First-principles data

| crystal | symmetry | functional | theoretical bandgap energy [eV] |
|---|---|---|---|
| As4 Cd2 Nb1 Sb1 | Pmm2 | r2SCAN0 | 0.00 |